Crystal & Space group & System & Theory & Result \\
\hline
Cu$_{2}$SO$_{4}$ & Fddd, No. 70 & temperature: 600, bands: hse06, carriers: holes, doping: 19 & strained cells' levels (r2SCAN, without spin-orbit coupling) & holes' deformation potential 3.7 eV \\
Zr$_{3}$B$_{4}$Se & P$\bar{6}$m2, No. 187 & spin-orbit: if heavy & r2SCAN & phonon-limited resistivity at 300 K along the best direction in r2SCAN, with any correction for spin-orbit coupling 10.48 μΩ cm; ratio of the highest to the lowest resistivity by direction in r2SCAN, with any correction for spin-orbit coupling 1.58; phonon-limited resistivity at 77 K by Ziman's formula 0.85 μΩ cm; rise of the phonon-limited resistivity with temperature at 300 K in r2SCAN, with any correction for spin-orbit coupling 0.460 % per K; Drude lifetime of the electrons at 300 K in r2SCAN, with any correction for spin-orbit coupling 38.5 fs; plasma energy in r2SCAN, with any correction for spin-orbit coupling 3.26 eV \\
Sc$_{3}$Zr$_{2}$N$_{4}$ & R$\bar{3}$m, No. 166 & - & r2SCAN & magnetic moment 0.00 μB/atom \\
Ce2GeN4 & Fd-3m & - & r2SCAN & density 6.53 g/cm³; energy above competing phases 438 meV/atom; cohesive energy 5.10 eV/atom; states at Fermi level 0.26 per eV per atom \\